Computed values

With PET-OMat-S (machine-learned potential), we obtain for Ni3AuInBi (P-6m2) a ΔEf of 0.26 eV atom⁻¹.
Calculations on Hg5MgTe6 (P3m1) (under uniaxial strain of +0.5% in the [11-20] direction) with HSE06 yield a calculated electronic band gap of 0.23 eV.
With PBEsol, we obtain for Al2HfF8 (C2/m) an average volume per atom of 13.6 Å^3/atom.
With PBEsol, we obtain for BaGe7P12 (R-3) a C13 of 18.92 GPa, a C33 of 85.83 GPa, a C44 of 28.25 GPa, a Poisson's ratio νH in the Hill approximation of 0.201, a speed of sound (longitudinal, polycrystalline) of 4.787 km/s and a polycrystalline shear wave velocity of 2.928 km/s.
Calculations on Mg5ZnSe4Te2 (P3m1) with HSE06 yield an average volume per atom of 28.0 Å^3/atom.
Calculations on FeMn2Ge (P4/mmm) with r2SCAN (remark: doubtful: it relaxed to a cell whose proportions differ from the given one's by over 8%) yield a density of electronic states g(E) within roughly 0.2 eV on either side of the Fermi level of 0.435 states/eV per atom, an average band velocity magnitude at EF of 2.696 10⁵ m/s, a spin polarization around the Fermi energy of -22.68 % and a largest on-site spin moment of 3.104 μB.
Calculations on RuSrTeO6 (P312) (ε_biax = -2.25% in the (0001) plane, all other strains zero) with HSE06 yield a mean NN distance of 1.983 Å, a shortest O–neighbor distance in the first coordination shell of 1.912 Å and a largest O–ligand distance in the first coordination shell of 1.965 Å.
Calculations on LaCoSi (P4/nmm) with LDA yield a density of electronic states g(E) within roughly 0.2 eV on either side of the Fermi level of 0.519 states/eV per atom, a spin polarization around the Fermi energy of 32.49 % and a largest on-site spin moment of 0.374 μB.
With r2SCAN, we obtain for RaCrS2 (P4/nmm) (+3% biaxial strain in the (001) plane) an average volume per atom of 26.7 Å^3/atom.
Calculations on C3Cl3N3 (C2/c) with DD-r²SCANH yield a calculated electronic band gap of 7.45 eV.
Calculations on Ga2In (I4/mmm) ((001) in-plane biaxial strain of +3%) with r2SCAN (remark: doubtful: the k-mesh, or the interpolation on it, may be too coarse) yield a cell length c of 10.69 Å, a mass per unit volume of 6.509 g/cm3, a mean NN distance of 2.949 Å, a shortest Ga–neighbor distance in the first coordination shell of 2.850 Å, a largest Ga–ligand distance in the first coordination shell of 3.483 Å and an out-of-plane strain ε⊥ for the (001) orientation of -2.567 %.
Calculations on Ga5NiTaTi (P4/mmm) with AM05+SOC yield a density of electronic states g(E) within roughly 0.2 eV on either side of the Fermi level of 0.770 states/eV per atom, a largest on-site spin moment of 0.293 μB and a max. abs. orbital moment on a single atom of 0.017 μB.
With SevenNet-0 (machine-learned potential), we obtain for AlRuCrHf (F-43m) ((111) in-plane biaxial strain of +1.6%) an average volume per atom of 15.3 Å^3/atom.
Calculations on BeCuGaTe3 (Cc) with MS1 (remark: doubtful: it includes the strain energy of another functional's geometry) yield a ΔEf of -0.32 eV atom⁻¹.
With r2SCAN, we obtain for TaW7 (P4/mmm) (+2% biaxial strain in the (100) plane) a density of electronic states g(E) within roughly 0.2 eV on either side of the Fermi level of 0.353 states/eV per atom, a strain energy of 20.27 meV atom⁻¹ and a mean biaxial stress (tension positive) of 9.496 GPa.
Calculations on TaNi (Pm-3m) (on the lattice of TaCu) with HSE06 yield a density of electronic states g(E) within roughly 0.2 eV on either side of the Fermi level of 0.550 states/eV per atom, a spin polarization around the Fermi energy of -45.30 % and a largest on-site spin moment of 0.445 μB.